Computed values

crystal, symmetry, case, theory, result
lanthanum rhodium germanide (LaRh2Ge2), "I4/mmm, no. 139", r2SCAN structure, LAK, "ρλ along the a axis at constant λ 23.1 ×10⁻¹⁶ Ω m²; (ρ₀λ)_c, constant mean free path 10.9 ×10⁻¹⁶ Ω m²; constant-mean-free-path ρλ (harmonic mean over the three principal axes) 16.8 ×10⁻¹⁶ Ω m²"
Sc2Pt, Pnma, "r2SCAN structure, axes b < a < c", r²SCAN with spin–orbit coupling, "ρλ along the a axis at constant λ 36.7 ×10⁻¹⁶ Ω m²; (ρ₀λ)_b, constant mean free path 20.8 ×10⁻¹⁶ Ω m²; (ρ₀λ)_c, constant mean free path 28.1 ×10⁻¹⁶ Ω m²; constant-mean-free-path ρλ (harmonic mean over the three principal axes) 27.0 ×10⁻¹⁶ Ω m²"